DFT results

| formula | space group | system | theory | remark | result |
|---|---|---|---|---|---|
| Mg4Pt2Ag | R-3m | - | DFT-PBEsol | - | density of states within about 0.4 eV of the Fermi level 0.341 states/eV per atom |
| Ta2Te3 | - | S_Te center (site 2 of 3) in a sheet, substituted fraction x = 1/18 | DFT-PBEsol | - | density of states within about 0.4 eV of the Fermi level 0.463 states/eV per atom |
| rhombohedral Y5Zr3N8 | R-3m | neutral V_Y center (site 2 of 3), calculated in a cell of 32 atoms | mBEEF | - | density of states within about 0.4 eV of the Fermi level 0.134 states/eV per atom |
| trigonal W5MoN6 | P3m1 | neutral V_W center (site 5 of 5), calculated in a cell of 48 atoms | r2SCAN+SOC | - | density of states within about 0.4 eV of the Fermi level 0.577 states/eV per atom |
| hexagonal VNi2Ga | P63/mmc | neutral Vac_Ga center, calculated in a cell of 32 atoms | DFT-HSE06 | - | density of states within about 0.4 eV of the Fermi level 0.496 states/eV per atom |
| hexagonal Mg6ZnAl | P-6m2 | Sn_Al center, substituted fraction x = 1/6 | DFT-r2SCAN | - | density of states within about 0.4 eV of the Fermi level 0.354 states/eV per atom |
| trigonal Hf3CrAl2C2 | P3m1 | - | optB88-vdW | - | density of states within about 0.4 eV of the Fermi level 0.453 states/eV per atom; spin polarisation near the Fermi level 12.87 %; largest spin moment on one atom 1.488 μB |
| tetragonal Ca3ScAu4 | P4/mmm | Ag_Au center (14-fold site), substituted fraction x = 1/16 | DFT-PBEsol | - | density of states within about 0.4 eV of the Fermi level 0.597 states/eV per atom |
| rhombohedral VSnO2 | R-3m | In_Sn center, substituted fraction x = 1/7 | r2SCAN+rVV10 | doubtful: the run may have ended in a false, metastable or unconverged electronic or spin state | density of states within about 0.4 eV of the Fermi level 0.373 states/eV per atom; spin polarisation near the Fermi level 75.96 %; net spin moment of the cell 13.69 μB; largest spin moment on one atom 1.637 μB |
| B20 PtAl | P213 | Ge_Al center, substituted fraction x = 1/16 | DFT-HSE06 | - | density of states within about 0.4 eV of the Fermi level 0.084 states/eV per atom |
| trigonal Pt3S2Se2Te2 | P3m1 | - | HSE06+D3(BJ) | - | density of states within about 0.4 eV of the Fermi level 0.251 states/eV per atom |
| tetragonal Ca2AuCu3Ge4 | P-4m2 | - | DFT-r2SCAN | - | density of states within about 0.4 eV of the Fermi level 0.359 states/eV per atom |
| MnCoAl12 | Amm2 | neutral Al vacancy (next to 10 Al and 1 Co), 28-atom cell | BLYP | - | density of states within about 0.4 eV of the Fermi level 0.314 states/eV per atom |
| TaVPt6 | P4/mmm | Nb substituting for V, 1 in 4 | DFT-r2SCAN | doubtful | density of states within about 0.4 eV of the Fermi level 0.597 states/eV per atom; spin polarisation near the Fermi level 50.02 % |
| cubic ZrTi3N | Pm-3m | neutral V_Ti center, calculated in a cell of 40 atoms | SG4 | - | density of states within about 0.4 eV of the Fermi level 1.047 states/eV per atom |
| trigonal CaMgCu | P31m | neutral Ca_i center, calculated in a cell of 27 atoms | DFT-r2SCAN | - | density of states within about 0.4 eV of the Fermi level 0.562 states/eV per atom |
| MgRh3In2 | P4/mmm | Cd substituting for In, 1 in 8 | OFR2 | - | density of states within about 0.4 eV of the Fermi level 0.332 states/eV per atom |
| tetragonal Y2Sc3 | I4/mmm | W_Sc center (next to 8 Sc and 4 Y), substituted fraction x = 1/15 | HSEsol | - | density of states within about 0.4 eV of the Fermi level 1.242 states/eV per atom |
| orthorhombic Zr3Ga5 | Cmcm | Al_Ga center (site 1 of 3), substituted fraction x = 1/20 | DFT-r2SCAN | - | density of states within about 0.4 eV of the Fermi level 0.348 states/eV per atom |
| fluorite-type AuAl2 | - | Zn_Al center, substituted fraction x = 1/16 | rMGGAC | - | density of states within about 0.4 eV of the Fermi level 0.293 states/eV per atom |
| EuGe2-type BaSi2 | - | Ca_Ba center, doped with 5.56% calcium | DFT-r2SCAN | - | density of states within about 0.4 eV of the Fermi level 0.286 states/eV per atom |
| orthorhombic Sc5Si2Sb | Fmmm | - | MS-B86bl | - | density of states within about 0.4 eV of the Fermi level 1.105 states/eV per atom |
| rhombohedral V2NbTa2C5 | R-3m | N_C center (next to 3 Nb and 3 V), substituted fraction x = 1/20 | DFT-PBEsol | doubtful: the cells may differ in a second way, such as a distortion that only some of them made, so their differences needn't come from the stated change | density of states within about 0.4 eV of the Fermi level 0.388 states/eV per atom |
| rhombohedral Co4Ga3Sn | R-3m | Si_Sn center, substituted fraction x = 1/4 | DFT-r2SCAN | doubtful | density of states within about 0.4 eV of the Fermi level 0.352 states/eV per atom; spin polarisation near the Fermi level 17.46 %; net spin moment of the cell 8.543 μB; largest spin moment on one atom 0.938 μB |
| rhombohedral SrLa3Rh8 | R3m | - | BEEF-vdW | - | density of states within about 0.4 eV of the Fermi level 0.812 states/eV per atom |
| orthorhombic SrCuO2 | - | In_Sr center, substituted fraction x = 1/8 | HSE03 | - | density of states within about 0.4 eV of the Fermi level 0.162 states/eV per atom |
| orthorhombic La2Cu2O5 | Pbam | - | TM | - | density of states within about 0.4 eV of the Fermi level 0.245 states/eV per atom |
| Ba3Rh2O7 | I4/mmm | - | DFT-r2SCAN | - | density of states within about 0.4 eV of the Fermi level 0.513 states/eV per atom; spin polarisation near the Fermi level -55.17 %; largest spin moment on one atom 0.715 μB |
| YIrO4 | P21/c | P substituting for O (site 1 of 4), 1 in 32 | DFT-PBEsol | - | density of states within about 0.4 eV of the Fermi level 0.531 states/eV per atom |
| orthorhombic ScFe2CP | Cmcm | neutral V_Fe center, calculated in a cell of 30 atoms | DFT-r2SCAN | - | density of states within about 0.4 eV of the Fermi level 0.532 states/eV per atom |
| HfSi2 | C2/c | In substituting for Si (next to 4 Hf and 4 Si), 1 in 20 | DFT (LDA) | - | density of states within about 0.4 eV of the Fermi level 0.237 states/eV per atom |
| tetragonal Ta5VPt2 | P-4m2 | Al_Pt center, substituted fraction x = 1/8 | DFT-PBEsol | - | density of states within about 0.4 eV of the Fermi level 0.940 states/eV per atom; net spin moment of the cell 0.000 μB; largest spin moment on one atom 0.000 μB |